Within r2SCAN, orthorhombic MoCaSr2N4 (Pmn21, No. 31) is found to have a band gap pressure coefficient of 26.9 meV/GPa, a calculated ∂Eg/∂(ln V) of -1.97 eV, a calculated dE_g^dir/d ln V of -1.01 eV and a bulk modulus of elasticity of 73.3 GPa.
orthorhombic Rb5GeP3 (Pnma, No. 62) was studied in r2SCAN+rVV10, where its band gap pressure coefficient equals 15.0 meV/GPa, its calculated ∂Eg/∂(ln V) equals -0.30 eV and its bulk modulus of elasticity equals 20.3 GPa.
Within r2SCAN+rVV10, triclinic C18H26N4O12Zn (P-1, No. 2) is found to have a band gap pressure coefficient of 0.7 meV/GPa, a calculated ∂Eg/∂(ln V) of -0.01 eV, a calculated dE_g^dir/d ln V of 0.03 eV and a bulk modulus of elasticity of 21.5 GPa.
triclinic C6H6N4O8 (P-1, No. 2) was studied in r2SCAN+rVV10, where its band gap pressure coefficient equals -25.5 meV/GPa, its calculated ∂Eg/∂(ln V) equals 0.46 eV, its calculated dE_g^dir/d ln V equals 0.90 eV and its bulk modulus of elasticity equals 18.1 GPa.
monoclinic CoY2GeO6 (P21/c, No. 14) was studied in r2SCAN+U, where its band gap pressure coefficient equals -6.0 meV/GPa, its calculated ∂Eg/∂(ln V) equals 1.14 eV, its calculated dE_g^dir/d ln V equals 1.01 eV, its logarithmic volume derivative of the magnetic moment equals 0.00 and its bulk modulus of elasticity equals 189 GPa.
Within r2SCAN+rVV10, C12H12O2 (P21/c) is found to have a band gap pressure coefficient of -123 meV/GPa, a calculated ∂Eg/∂(ln V) of 1.56 eV, a calculated dE_g^dir/d ln V of 1.41 eV and a bulk modulus of elasticity of 12.7 GPa.
Within r2SCAN+rVV10, YZnInSe3 (Cmcm) is found to have a band gap pressure coefficient of -101 meV/GPa, a calculated ∂Eg/∂(ln V) of 3.04 eV, a calculated dE_g^dir/d ln V of 2.75 eV and a bulk modulus of elasticity of 30.1 GPa.
Within r2SCAN, Ca3LaRhO6 (R-3c) is found to have a band gap pressure coefficient of 11.1 meV/GPa, a calculated ∂Eg/∂(ln V) of -1.29 eV, a calculated dE_g^dir/d ln V of -1.37 eV and a bulk modulus of elasticity of 117 GPa.
orthorhombic CaTe2O5 (Pbcn, No. 60) was studied in r2SCAN, where its band gap pressure coefficient equals -20.0 meV/GPa, its calculated ∂Eg/∂(ln V) equals 0.90 eV, its calculated dE_g^dir/d ln V equals 0.90 eV and its bulk modulus of elasticity equals 44.8 GPa.
triclinic LaCaSrSbO6 (P-1, No. 2) was studied in r2SCAN, where its band gap pressure coefficient equals 30.2 meV/GPa, its calculated ∂Eg/∂(ln V) equals -3.95 eV, its calculated dE_g^dir/d ln V equals -5.28 eV and its bulk modulus of elasticity equals 131 GPa.
tetragonal Sn5Fe4ZnCu10S20 (I-42m, No. 121) was studied in r2SCAN, where its band gap pressure coefficient equals 18.4 meV/GPa, its calculated ∂Eg/∂(ln V) equals -1.41 eV, its logarithmic volume derivative of the magnetic moment equals 0.18 and its bulk modulus of elasticity equals 76.6 GPa.
Within r2SCAN+rVV10, monoclinic Bi2BaS4 (Cc, No. 9) is found to have a band gap pressure coefficient of 16.3 meV/GPa, a calculated ∂Eg/∂(ln V) of -0.46 eV, a calculated dE_g^dir/d ln V of -0.45 eV and a bulk modulus of elasticity of 27.9 GPa.
Within r2SCAN+U, GaCr2VO6 (R3) is found to have a band gap pressure coefficient of -5.6 meV/GPa, a calculated ∂Eg/∂(ln V) of 1.30 eV, a calculated dE_g^dir/d ln V of 1.36 eV, a logarithmic volume derivative of the magnetic moment of 0.23 and a bulk modulus of elasticity of 233 GPa.
Within r2SCAN+U, SrCr(PO4)2 (C2/m) is found to have a band gap pressure coefficient of 23.4 meV/GPa, a calculated ∂Eg/∂(ln V) of -1.65 eV, a calculated dE_g^dir/d ln V of -1.13 eV, a logarithmic volume derivative of the magnetic moment of 0.39 and a bulk modulus of elasticity of 70.7 GPa.
Within r2SCAN+U, rhombohedral NiGeF6 (R-3, No. 148) is found to have a band gap pressure coefficient of 39.4 meV/GPa, a calculated ∂Eg/∂(ln V) of -1.45 eV, a calculated dE_g^dir/d ln V of -1.40 eV, a logarithmic volume derivative of the magnetic moment of -0.03 and a bulk modulus of elasticity of 36.7 GPa.
Within r2SCAN, tetragonal ordered Mg0.25Zn0.75S (I-42m, No. 121) is found to have a band gap pressure coefficient of 63.3 meV/GPa, a calculated ∂Eg/∂(ln V) of -4.65 eV, a calculated dE_g^dir/d ln V of -4.65 eV and a bulk modulus of elasticity of 73.4 GPa.
Within r2SCAN+rVV10, tetragonal PbSr4Te5 (I4/mmm, No. 139) is found to have a band gap pressure coefficient of -19.0 meV/GPa, a calculated ∂Eg/∂(ln V) of 0.72 eV, a calculated dE_g^dir/d ln V of 0.72 eV and a bulk modulus of elasticity of 38.0 GPa.
Nd2W3O12 (C2/c) was studied in r2SCAN (remark: 4f levels left out), where its band gap pressure coefficient equals 18.7 meV/GPa, its calculated ∂Eg/∂(ln V) equals -1.32 eV, its calculated dE_g^dir/d ln V equals -1.17 eV and its bulk modulus of elasticity equals 70.5 GPa.
Within r2SCAN+rVV10, rhombohedral BSeF (R3m, No. 160) is found to have a band gap pressure coefficient of 6.4 meV/GPa, a calculated ∂Eg/∂(ln V) of -0.15 eV, a calculated dE_g^dir/d ln V of -1.66 eV and a bulk modulus of elasticity of 23.7 GPa.
rhombohedral MoLiO2 (R-3m, No. 166) was studied in r2SCAN+U, where its band gap pressure coefficient equals -30.3 meV/GPa, its calculated ∂Eg/∂(ln V) equals 3.04 eV, its calculated dE_g^dir/d ln V equals 2.70 eV, its logarithmic volume derivative of the magnetic moment equals 0.47 and its bulk modulus of elasticity equals 100 GPa.
K2Ni(NO3)4 (Cc) was studied in r2SCAN+U, where its band gap pressure coefficient equals -34.0 meV/GPa, its calculated ∂Eg/∂(ln V) equals 0.70 eV, its calculated dE_g^dir/d ln V equals 0.58 eV, its logarithmic volume derivative of the magnetic moment equals -0.02 and its bulk modulus of elasticity equals 20.6 GPa.
trigonal ordered Mg0.5Zn0.5O (P3m1, No. 156) was studied in r2SCAN, where its band gap pressure coefficient equals 19.2 meV/GPa, its calculated ∂Eg/∂(ln V) equals -2.61 eV, its calculated dE_g^dir/d ln V equals -2.61 eV and its bulk modulus of elasticity equals 136 GPa.
Within r2SCAN, orthorhombic perovskite barium cerate (Pnma, No. 62) is found to have a band gap pressure coefficient of 10.8 meV/GPa, a calculated ∂Eg/∂(ln V) of -1.30 eV, a calculated dE_g^dir/d ln V of -1.30 eV and a bulk modulus of elasticity of 120 GPa.
triclinic C12H17FN2O3 (P-1, No. 2) was studied in r2SCAN+rVV10, where its band gap pressure coefficient equals -58.7 meV/GPa, its calculated ∂Eg/∂(ln V) equals 0.69 eV, its calculated dE_g^dir/d ln V equals 0.69 eV and its bulk modulus of elasticity equals 11.7 GPa.